Calculated properties

* NiMgSc (space group I4mm): r2SCAN meta-GGA bandwidth of hyperbolic dispersion 0.00 eV, average interband ε₂ between 800 and 2500 nm 27
* AlNb$_3$Ta$_2$ (space group Cmmm): r2SCAN meta-GGA bandwidth of hyperbolic dispersion 0.00 eV, average interband ε₂ between 800 and 2500 nm 54
* Be$_2$Pd$_3$Sr (space group P6/mmm): r2SCAN meta-GGA bandwidth of hyperbolic dispersion 0.00 eV, average interband ε₂ between 800 and 2500 nm 19
* AuCuSrP (space group P4/nmm): r2SCAN meta-GGA bandwidth of hyperbolic dispersion 0.18 eV, average interband ε₂ between 800 and 2500 nm 16
* Mg$_{14}$YCa (space group P4/mmm): r2SCAN meta-GGA bandwidth of hyperbolic dispersion 0.00 eV, average interband ε₂ between 800 and 2500 nm 70
* RhPt$_3$Te$_8$ (space group C2/m): r2SCAN+rVV10 bandwidth of hyperbolic dispersion 0.00 eV, average interband ε₂ between 800 and 2500 nm 33
* ScMnAc$_2$O$_6$ (space group P4/mmm): r2SCAN+U bandwidth of hyperbolic dispersion 0.38 eV, average interband ε₂ between 800 and 2500 nm 1.4
* Zn$_8$RhMg$_3$ (space group R3m): r2SCAN meta-GGA bandwidth of hyperbolic dispersion 0.00 eV, average interband ε₂ between 800 and 2500 nm 45
* Al$_3$GaCa$_2$ (space group R$\bar{3}$m): r2SCAN meta-GGA bandwidth of hyperbolic dispersion 0.00 eV, average interband ε₂ between 800 and 2500 nm 33
* La$_4$P$_2$Cl$_3$ (space group P$\bar{3}$m1): r2SCAN+rVV10 bandwidth of hyperbolic dispersion 0.20 eV, average interband ε₂ between 800 and 2500 nm 12
* ZnAgCa (space group Imm2): r2SCAN meta-GGA bandwidth of hyperbolic dispersion 0.00 eV, average interband ε₂ between 800 and 2500 nm 33
* NbV2Rh (space group Ama2): r2SCAN meta-GGA bandwidth of hyperbolic dispersion 0.00 eV, average interband ε₂ between 800 and 2500 nm 71
* PdRh$_4$Ca$_2$Sb$_3$ (space group P$\bar{4}$m2): r2SCAN meta-GGA bandwidth of hyperbolic dispersion 0.00 eV, average interband ε₂ between 800 and 2500 nm 33
* BiAlGa (space group P2$_1$/m): r2SCAN meta-GGA bandwidth of hyperbolic dispersion 0.00 eV, average interband ε₂ between 800 and 2500 nm 67
* BiAlAu$_2$ (space group R$\bar{3}$m): r2SCAN meta-GGA bandwidth of hyperbolic dispersion 0.00 eV, average interband ε₂ between 800 and 2500 nm 41
* RuY$_2$Ge (space group P2$_1$/m): r2SCAN meta-GGA bandwidth of hyperbolic dispersion 0.00 eV, average interband ε₂ between 800 and 2500 nm 39